First-principles data

At the r²SCAN+D3 level, Ba3N (space group P63/mcm) shows a net magnetic moment μ of 0.00 Bohr magnetons per atom.